Simulation summary

We ran PBE+D3(BJ) on tetragonal AgAlSi [P4/nmm] and found that its density of states within about 0.2 eV of the Fermi level is 0.279 states/eV per atom.